formula & case & functional & remark & energy of the initial state relative to the neutral dangling bond alone, H2 in the gas and an electron at the conduction edge of Si0.75Ge0.25 [eV] & energy of the transition state relative to the neutral dangling bond alone, H2 in the gas and an electron at the conduction edge of Si0.75Ge0.25 [eV] \\
\hline
near-interfacial Si DB (back bonds to 2 O and 1 Si) in the SiO$_{2}$/Si$_{0.75}$Ge$_{0.25}$(110) structure with Si$_{0.75}$Ge$_{0.25}$ constrained in-plane to the Si lattice & 1.4 Å into the amorphous SiO2 from interface 1, total charge -1, reaction: Si-H + H in a bond of the channel → bare Si + H2 & r2SCAN meta-GGA & one path at one site in one model; the bonds that change differ from those named; the same calculation in HSE06 missed its lab check & -0.53 & 1.54 \\